{"formula": "B4NPAs2", "sg": "R3m", "xc": "PET-OMat-S (machine-learned potential)", "lowest optical phonon at the zone centre (negative if imaginary) [cm⁻¹]": 109.4}
{"formula": "NbSiC₂", "sg": "No. 186", "xc": "SevenNet-l3i5 (machine-learned potential)", "volume [Å³ per atom]": 12}
{"formula": "SrMn₂BiO₆ (strontium manganese bismuth oxide)", "sg": "No. 107", "case": "-3.6% uniaxial strain along [100]", "xc": "r²SCAN", "lattice constant c [Å]": 7.890, "density [g/cm³]": 7.316, "mean distance to the nearest neighbour [Å]": 2.016, "shortest distance from Sr to its first shell of neighbours [Å]": 2.633, "longest distance from Sr to its first shell of neighbours [Å]": 2.822, "mean transverse strain [%]": 0.990}
{"formula": "In₈Te₂Se₃S₃", "sg": "No. 6", "xc": "PET-MAD-S 1.6+D3(BJ) (machine-learned potential)", "formation energy [eV per atom]": -0.6}
{"formula": "HgPtAs₂ (mercury platinum arsenide)", "sg": "No. 160", "xc": "PET-MAD-S 1.6 (machine-learned potential)", "volume [Å³ per atom]": 24}
{"formula": "SnSi₁₁ (tin silicide)", "sg": "No. 21", "case": "+1.6% biaxial strain in the (001) plane", "xc": "PBEsol", "volume [Å³ per atom]": 16}
{"formula": "TiMo₂Co₂Si₃ (titanium molybdenum cobalt silicide)", "sg": "No. 63", "case": "at 2 GPa", "xc": "PBEsol", "density of states within about 0.4 eV of the Fermi level [states/eV per atom]": 0.484}
{"formula": "ZrTi3O8", "sg": "Cmmm", "case": "-0.8% biaxial strain in the (010) plane", "xc": "GFN1-xTB (tight binding)", "volume [Å³ per atom]": 10}
{"formula": "intermetallic Fe₃Co₇", "sg": "No. 38", "case": "+1% biaxial strain in the (001) plane", "xc": "SevenNet-0 (machine-learned potential)", "energy relative to the unstrained cell [meV/atom]": 1.280, "mean in-plane stress, positive in tension [GPa]": 1.822}
{"formula": "PbZn₃SeSTe₂", "sg": "No. 8", "xc": "PBE", "calculated smallest direct gap [eV]": 1.189}
{"formula": "InGaZnO₄ (indium gallium zinc oxide)", "sg": "No. 160", "case": "+0.8% biaxial strain in the (0001) plane", "xc": "PET-OMat-S+D3(BJ) (machine-learned potential)", "volume [Å³ per atom]": 12}
{"formula": "Ge₃Ga₂Te₆", "sg": "No. 160", "case": "+3% biaxial strain in the (0001) plane", "xc": "rev-vdW-DF2", "density of states within about 0.4 eV of the Fermi level [states/eV per atom]": 0.364, "energy relative to the unstrained cell [meV/atom]": 11.90, "mean in-plane stress, positive in tension [GPa]": 2.214}